Crystal & Symmetry & System & Functional & Result \\
\hline
Sn₃SiS₄Se₄ & P2/m, no. 10 & - & HLE17 & electron band mass 0.49 m_0 \\
KRb₂Ag₃BiSb & R3m, no. 160 & - & DFT-PBEsol & volume per atom 32 Å³ per atom \\
WNiP & P6̄2m, no. 189 & - & DFT (r2SCAN) & lattice parameter a 5.790 Å; lattice parameter c 3.770 Å; theoretical density 12.45 g/cm^3; average distance from each atom to its closest neighbor 2.288 Å; shortest W nearest-neighbour distance 2.400 Å; longest center-to-vertex distance in the W coordination polyhedron 3.019 Å \\
MnI3 & P63/mcm & spins parallel & DFT (LDA) & max. atomic spin moment ms 3.640 μ_B \\